Calculated properties

monoclinic zirconia (P2$_{1}$/c, no. 14), substitutional Te impurity at the O site, charge 0, on the O site with 3 Zr at 2.05 to 2.16 Å, atom: Zr with 6 O at 2.04 to 2.42 Å and 1 Te at 2.61 Å, 2.6 Å from the defect / HSE06 ΔSCF on r2SCAN geometries (remark: such values missed their lab check, which had only other elements) / Zr 3d BE shift vs. pristine crystal: -0.73 eV
orthorhombic Hf$_{0.5}$Zr$_{0.5}$O$_{2}$(100)/amorphous SiO$_{2}$ stack, Zr atom (bonded to 6 O at 2.05 to 2.46 Å; 2.1 Å from the defect's centre; 3.6 Å into the orthorhombic Hf0.5Zr0.5O2 from the interface) at an O vacancy (charge -2; 1.8 Å into the orthorhombic Hf0.5Zr0.5O2 from the interface) in a stack / PBEsol ΔSCF on HSE06 geometries (remark: atoms' shifts narrowly missed their lab check; one small model of the interface; the alloy is an ordered stand-in) / ΔBE (Zr 3d, same atom, with defect minus without): -2.04 eV / initial-state term of ΔE$_{B}$(Zr 3d) relative to the same atom in the defect-free model: -1.26 eV / Zr 3d chemical shift due to final-state effects, relative to the same atom in the defect-free system: -0.78 eV